First-principles data

| formula | symmetry | method | remark | highest Γ-point phonon frequency [cm-1] |
|---|---|---|---|---|
| hexagonal Na₂O₄VZn | P6̄m2, no. 187 | SevenNet-l3i5 (machine-learned potential) | without LO-TO splitting | 738 |
| trigonal GeO₈PbSi₂ | P3, no. 143 | MACE-MPA-0 (machine-learned potential) | without LO-TO splitting | 1089 |